Calculated properties

LDA predicts that Ta7Ni (Im-3m) has a density of states N(E) averaged over approximately E_F ± 0.2 eV of 0.964 states/eV per atom. r²SCAN predicts that Ta8Co (I4/mmm) (-2% biaxial strain in the (001) plane) has a density of states N(E) averaged over approximately E_F ± 0.2 eV of 0.794 states/eV per atom, an energy difference ΔE with respect to the unstrained lattice of 12.84 meV per atom and a half-trace of the in-plane stress tensor (compression negative) of -6.388 GPa. HSE06 gives Au4 Hf1 (I4/m) (at the lattice parameters of TiAu4) a density of states N(E) averaged over approximately E_F ± 0.2 eV of 0.151 states/eV per atom. r²SCAN predicts that La3 Mg1 Ru1 (Pm-3m) has a density of states N(E) averaged over approximately E_F ± 0.2 eV of 0.915 states/eV per atom. SCAN+rVV10 predicts that NaCl-type YbAs has a density of states N(E) averaged over approximately E_F ± 0.2 eV of 0.089 states/eV per atom. PBEsol gives Fe3Ni5 (R-3m) a density of states N(E) averaged over approximately E_F ± 0.2 eV of 0.887 states/eV per atom, a spin polarization near E_F of -48.21 %, an isotropic shear modulus μ (Hill approximation) of 97.54 GPa, a VRH Young's modulus of 253.6 GPa, an elastic stiffness constant C11 of 363.6 GPa and an elastic stiffness constant C12 of 148.3 GPa. PBEsol predicts that Mg1 Rh2 Sn2 Y1 (P-3m1) has a density of states N(E) averaged over approximately E_F ± 0.2 eV of 0.470 states/eV per atom, an isotropic shear modulus μ (Hill approximation) of 44.62 GPa, a VRH Young's modulus of 116.4 GPa, an elastic stiffness constant C11 of 199.3 GPa, an elastic stiffness constant C12 of 84.88 GPa and an elastic stiffness constant C13 of 60.77 GPa. PBEsol predicts that Hf1 Si4 Ti3 (Pmmm) (uniaxial strain ε = -3% along [100]) has a density of states N(E) averaged over approximately E_F ± 0.2 eV of 0.579 states/eV per atom, an energy difference ΔE with respect to the unstrained lattice of 5.410 meV per atom and a σ (uniaxial, tension positive) of -4.001 GPa. LDA predicts that As4 Cd2 Si1 Sn1 (I-42m) has a density of states N(E) averaged over approximately E_F ± 0.2 eV of 0.125 states/eV per atom. LDA predicts that Ge3 S1 Se2 Te3 (P3m1) has a density of states N(E) averaged over approximately E_F ± 0.2 eV of 0.617 states/eV per atom. r²SCAN predicts that Hf6Al2O (P-3m1) has a density of states N(E) averaged over approximately E_F ± 0.2 eV of 0.784 states/eV per atom. PBEsol gives Ru3 Si2 Y1 (P6/mmm) (biaxial ε_∥ = -1%, (10-10) plane) (remark: doubtful) a density of states N(E) averaged over approximately E_F ± 0.2 eV of 0.890 states/eV per atom. r²SCAN gives Cd1 Rh1 Si2 (P4/nmm) (at the lattice parameters of ZnRhSi2) a density of states N(E) averaged over approximately E_F ± 0.2 eV of 0.255 states/eV per atom. r²SCAN predicts that Ag1 Au8 (I4/mmm) (uniaxial strain ε = +1% along [110]) (remark: doubtful) has a density of states N(E) averaged over approximately E_F ± 0.2 eV of 0.239 states/eV per atom. r²SCAN gives Cu4 Mg1 Ta1 (F-43m) (biaxially strained by +1.5% in the (001) plane, cell otherwise fixed) a density of states N(E) averaged over approximately E_F ± 0.2 eV of 0.645 states/eV per atom, an energy difference ΔE with respect to the unstrained lattice of 5.692 meV per atom and a half-trace of the in-plane stress tensor (compression negative) of 4.625 GPa. HSE06 predicts that La1 Rh4 Si4 Sm1 (Cmmm) (biaxial ε_∥ = +0.5%, (010) plane) has a density of states N(E) averaged over approximately E_F ± 0.2 eV of 0.358 states/eV per atom and a spin polarization near E_F of 9.19 %. LDA gives As3 Ir4 Mn1 Y2 (P-4m2) (remark: not the ground state) a density of states N(E) averaged over approximately E_F ± 0.2 eV of 0.496 states/eV per atom, a spin polarization near E_F of 13.57 % and a maximum local spin moment of 1.808 μ_B. r²SCAN gives Au1 Ni2 Zn1 (P4/mmm) (under 5 GPa) a density of states N(E) averaged over approximately E_F ± 0.2 eV of 0.743 states/eV per atom, a mean Fermi speed of 3.182 10⁵ m/s, a spin polarization near E_F of -69.07 % and a maximum local spin moment of 0.373 μ_B. HSE06 gives Au2 In1 Ti1 (P4/mmm) a density of states N(E) averaged over approximately E_F ± 0.2 eV of 0.358 states/eV per atom, a spin polarization near E_F of 6.53 % and a maximum local spin moment of 0.875 μ_B. r2SCAN+SOC gives A15 Cr3Rh (Pm-3n) (biaxial ε_∥ = +1%, (001) plane) a density of states N(E) averaged over approximately E_F ± 0.2 eV of 1.520 states/eV per atom, an energy difference ΔE with respect to the unstrained lattice of 3.895 meV per atom and a half-trace of the in-plane stress tensor (compression negative) of 4.999 GPa. r2SCAN+rVV10 gives Ir1 Ti1 (P4/mmm) a density of states N(E) averaged over approximately E_F ± 0.2 eV of 0.875 states/eV per atom and a mean Fermi speed of 4.490 10⁵ m/s. MGGAC gives As1 Sn2 Ta6 (P-62m) a density of states N(E) averaged over approximately E_F ± 0.2 eV of 0.754 states/eV per atom. HSE06 gives Bi1 Ge1 In1 (Cm) a density of states N(E) averaged over approximately E_F ± 0.2 eV of 0.372 states/eV per atom. HSE06 gives Mo2 Rh1 S2 Se4 (P3m1) a density of states N(E) averaged over approximately E_F ± 0.2 eV of 0.187 states/eV per atom.